First-principles data

Task: estimate the BLYP result for a Ni dopant on a B site (Ni_{B}) in w-boron nitride [P63mc] (1 of 36 replaced).
Answer: net spin magnetization integrated over the cell 3 μB and highest spin moment of any atom 1.622 μB

Q: What does EAM (force field) give for W4Mo3 [R3m]?
A: The cell volume per atom is 15.9 Å³/atom.

Q: What does PET-OMat-S (machine-learned potential) give for WTi2O6 [P-31m]?
A: The cell volume per atom is 11.1 Å³/atom.

Task: estimate the SevenNet-l3i5 (machine-learned potential) result for Ag substituting for Pb in PbZnSe2 [P63mc] (1 in 8) (remark: doubtful: it includes the strain energy of another functional's geometry).
Answer: energy of substitution 0.98 eV